With r2SCAN with HSE06 band edges, we obtain for chlorine replacing oxygen in m-ZrO2 (at the 4e position with 3 Zr and 1 O nearest neighbours, average bond length 2.21 Å, with elemental reservoirs) (remark: not converged with the cell's size; not checked against measurements) a midgap formation energy of 3.30 eV and a stable charge state q at midgap EF of 1 e.
Calculations on fluorine replacing oxygen in cuprite Cu2O (Δμi = 0 for all elements, relative to the elemental phases) with HSE06 hybrid DFT (remark: not checked against measurements) yield a midgap formation energy of 0.71 eV, a stable charge state q at midgap EF of -1 e, a formation energy at the VBM for charge state +1 of 0.22 eV, a formation energy at the VBM for charge state 0 of 0.96 eV and a formation energy at the VBM for charge state -1 of 1.73 eV.